r²SCAN on r²SCAN+rVV10 geometries gives a slab model of the monoclinic ZrO2 (-111) surface (P21/c, free-standing, 6 cation layers) (bare, doped with 2 Dy for Zr and 1 O vacancy per 44 Å² cell, dopants in the second cation layer) (remark: not checked against measurements; includes a move of the O vacancy to the surface) a Dy solution energy with bixbyite Dy2O3 as the Dy source and monoclinic ZrO2 as the sink of 0.189 eV per Dy and a doping-induced change in the vacuum level difference (dopant-side surface minus opposite surface) of -0.40 eV.
one-shot HSE06 on r²SCAN+rVV10 orbitals and geometries predicts that a free-standing (100) film of 6 cation layers cut from polar orthorhombic (Pca21) HfO2 (polar axis c, 1×2 cell, bare, doped with 2 Dy for Hf and 1 O vacancy per 51 Å² cell, dopants in the middle layers) (remark: not checked against measurements; the doped film is only metastable; includes a rearrangement of a face) has a Dy solution energy with bixbyite Dy2O3 as the Dy source and monoclinic HfO2 as the sink of 0.678 eV per Dy.